{"formula": "Ba6Ga5Si2Zn5", "sg": "P-6m2", "xc": "r²SCAN", "mass density [g/cm3]": 5.11, "signed distance to the hull of all other phases (positive above) [meV/atom]": 22, "cohesive energy E_c [eV per atom]": 2.83, "DOS(E_F) [per eV per atom]": 0.40}
{"formula": "Li2RbSb", "sg": "Fm-3m", "xc": "r2SCAN+rVV10", "ΔH_f [eV per atom]": -0.5}
{"formula": "Al2BH12Li3", "sg": "P2_1/c", "xc": "r²SCAN", "ΔH_f [eV per atom]": -0.2}
{"formula": "CaLiNi4", "sg": "R-3m", "case": "non-spin-polarized", "xc": "r²SCAN", "cell volume per atom [Å3/atom]": 13}